Calculated properties

At the DFT-r2SCAN level, S on Si's site with added H near the interface of SiO2 on Si0.75Ge0.25(001) strained to Si (Si<sub>0.75</sub>Ge<sub>0.25</sub> side of interface 1, d = 3.9 Å) (remark: one site in one model; one charge is only metastable; the same calculation in HSE06 missed its lab check) shows an E(0/-1) − E<sub>V</sub>, with E<sub>V</sub> of Si<sub>0.75</sub>Ge<sub>0.25</sub> of 0.76 eV.